optB88-vdW predicts that tetragonal IrNi3Mo2Hg2 in I4mm (remark: doubtful: it includes the strain energy of another functional's geometry) has a mixing enthalpy with respect to P4/mmm HgMoIr2 and P4/mmm HgMoNi2 of -0.224 meV per atom.